Simulation summary

When NiAs-type ZrTe is calculated with DFT (r2SCAN), the total magnetic moment per atom is 0.00 μB/atom.
We ran r2SCANh on Y₂₇CN₂₆ in Fm3̄m (remark: the magnetic order is undecided) and found that its total magnetic moment per atom is 0.01 μB/atom.
When FeGeO₃ clinopyroxene is calculated with r2SCAN+U, the total magnetic moment per atom is 0.00 μB/atom.
When ZnNi₆Mn in Fm3̄m is calculated with DFT (r2SCAN), the total magnetic moment per atom is 0.81 μB/atom.
We ran DFT (PBEsol) on La₅AsS₄ in I4/mmm and found that its total magnetic moment per atom is 0.00 μB/atom.
When Os₂PrP₂ in P3₂21 is calculated with DFT (r2SCAN) (remark: 4f moments left out), the total magnetic moment per atom is 0.00 μB/atom.
We ran DFT (r2SCAN) on NaGe₂N₃ in Cmc2₁ and found that its total magnetic moment per atom is 0.00 μB/atom.
When HfTe2 in P-3m1 is calculated with optB86b-vdW, the total magnetic moment per atom is 0.00 μB/atom.
We ran DFT (r2SCAN) on hexagonal BiPO₄ in P3₁21 and found that its total magnetic moment per atom is 0.00 μB/atom.
When Cu3Se2 in P-421m is calculated with DFT (r2SCAN) (remark: the magnetic order is undecided), the total magnetic moment per atom is 0.11 μB/atom.
We ran rev-vdW-DF2 on CdSbI in Cmcm and found that its total magnetic moment per atom is 0.00 μB/atom.
When Sc₈YLa₇O₂₄ in Cm is calculated with hybrid DFT (HSE06), the total magnetic moment per atom is 0.00 μB/atom.
When La₂C₂Se in C2/c is calculated with DFT (r2SCAN), the total magnetic moment per atom is 0.00 μB/atom.
When MoTi₅N₆ in P3₁12 is calculated with DFT (r2SCAN), the total magnetic moment per atom is 0.00 μB/atom.
We ran DFT (r2SCAN) on IrLi₃ in Fm3̄m and found that its total magnetic moment per atom is 0.00 μB/atom.
When LiF is calculated with r2SCAN+rVV10, the total magnetic moment per atom is 0.00 μB/atom.
When NiPuC₂ in Amm2 is calculated with DFT (r2SCAN), the total magnetic moment per atom is 0.00 μB/atom.
When CuSb2As in P4mm is calculated with DFT (r2SCAN), the total magnetic moment per atom is 0.00 μB/atom.
We ran r2SCAN+rVV10 on AlGa₂As₃ in I4̄m2 and found that its total magnetic moment per atom is 0.00 μB/atom.
We ran r2SCAN+rVV10 on SbAsSe₃ in P2₁/c and found that its total magnetic moment per atom is 0.00 μB/atom.
We ran DFT (r2SCAN) on Pd3Pb2Se2 in R-3m and found that its total magnetic moment per atom is 0.00 μB/atom.
When CuPdHf in I4mm is calculated with DFT (r2SCAN), the total magnetic moment per atom is 0.00 μB/atom.
When ZrMg₃₁C₄₈ in Cm is calculated with DFT (r2SCAN), the total magnetic moment per atom is 0.00 μB/atom.
When Sr3AgSn2 in Pnma is calculated with DFT (r2SCAN), the total magnetic moment per atom is 0.00 μB/atom.
We ran DFT (r2SCAN) on Y₄OSe₃ in I4/mmm and found that its total magnetic moment per atom is 0.00 μB/atom.
We ran r2SCAN+rVV10 on BaKPS₄ in Pnma and found that its total magnetic moment per atom is 0.00 μB/atom.
When SnY₃Se₂ in C2/c is calculated with DFT (r2SCAN), the total magnetic moment per atom is 0.00 μB/atom.
We ran r2SCAN+rVV10 on RuAg₂₄P₇Te₃₂ in Cm and found that its total magnetic moment per atom is 0.00 μB/atom.
When Mo₂Ta₂C₃ in C2/m is calculated with DFT (r2SCAN), the total magnetic moment per atom is 0.00 μB/atom.
We ran r2SCAN+rVV10 on cubic pyrochlore Ta₂Ca₂O₇ and found that its total magnetic moment per atom is 0.00 μB/atom.
We ran DFT (r2SCAN) on HgGa4As4S in R3m and found that its total magnetic moment per atom is 0.00 μB/atom.
When CsCl-type AuSc is calculated with r2SCAN+rVV10, the total magnetic moment per atom is 0.00 μB/atom.